Calculated properties

Formula; Space group; System; Theory; Remark; Result
CoIrTi; #74; -; PBEsol; -; density of states within about 0.2 eV of the Fermi level 1.330 states/eV per atom
GeSi₂Sn; #160; -; PBE; -; volume 25.0 Å³/atom
GeO₈Si₃; #143; (101̄0) in-plane biaxial strain of +1%; PET-OMat-S (machine-learned potential); -; volume 16.9 Å³/atom
AlMnNiTa; #216; -; PET-OMat-S (machine-learned potential); without LO-TO splitting; highest zone-center phonon frequency 308 cm-1